Simulation summary

Crystal	System	Theory	Remark	Harmonic free energy of adsorption at 10 Pa (200 °C) [eV]	Harmonic free energy of adsorption at 10 Pa (300 °C) [eV]	Harmonic free energy of adsorption at 10 Pa (400 °C) [eV]
Ru(EtCp)2 adsorbed on Ru(10-11)	-	rev-vdW-DF2	this method missed its lab check on binding energies	-0.38	-0.09	0.19
Mo(110) slab with adsorbed atomic F	-	optB88-vdW//rev-vdW-DF2	the same calculation in rev-vdW-DF2 missed its lab check on binding energies	-4.17	-3.96	-3.75
Si-terminated C49-TiSi2(021) slab (cell edges a < c < b) with adsorbed HCHO	-	rev-vdW-DF2	this method missed its lab check on binding energies; the surface itself rearranges	-0.56	-0.29	-0.03
adsorbed SiF2I2 on Si-terminated tetragonal MoSi2(112)	-	r2SCAN+rVV10//rev-vdW-DF2	the same calculation in rev-vdW-DF2 missed its lab check on binding energies	0.76	1.02	1.27
(110)-oriented CoAl with Al(N(CH3)2)2F adsorbed on its Al/Co-terminated surface	-	r2SCAN+rVV10//rev-vdW-DF2	the same calculation in rev-vdW-DF2 missed its lab check on binding energies; the slab's lower magnetic state isn't used	-1.14	-0.83	-0.52
atomic Cl adsorbed on Si/Ti-terminated Ti5Si3(0001)	-	RPBE//rev-vdW-DF2	the same calculation in rev-vdW-DF2 missed its lab check on binding energies; its magnetic state may differ from rev-vdW-DF2's; the program warned about an electronic state	-3.42	-3.20	-2.99
Cu(hfac)(vtms) adsorbed on Al-terminated θ-CuAl2(001)	hfac: hexafluoroacetylacetonate, vtms: vinyltrimethylsilane, SiC5H12	RPBE//rev-vdW-DF2	the same calculation in rev-vdW-DF2 missed its lab check on binding energies	0.28	0.59	0.90
RhH(CO)4_ads on rhodium (111)	-	optB88-vdW//rev-vdW-DF2	the same calculation in rev-vdW-DF2 missed its lab check on binding energies; a bond is so stretched that an adsorbate may be little more than its pieces; some starts fell apart, so it may be short-lived	-2.24	-1.95	-1.66
HMe-amd adsorbed on Si-terminated NiSi2(111)	HMe-amd: N,N'-dimethylacetamidine	r2SCAN+rVV10//rev-vdW-DF2	the same calculation in rev-vdW-DF2 missed its lab check on binding energies	-0.22	0.06	0.33
atomic Zn adsorbed on Ir(111)	-	rev-vdW-DF2	this method missed its lab check on binding energies	-0.76	-0.56	-0.36
adsorbed AlH2Cl on Al-terminated Al3Ta(110)	-	optB88-vdW//rev-vdW-DF2	the same calculation in rev-vdW-DF2 missed its lab check on binding energies	-0.75	-0.49	-0.23
AlH3_ads on cobalt (0001)	-	optB88-vdW//rev-vdW-DF2	the same calculation in rev-vdW-DF2 missed its lab check on binding energies; some starts fell apart, so it may be short-lived	-1.07	-0.82	-0.58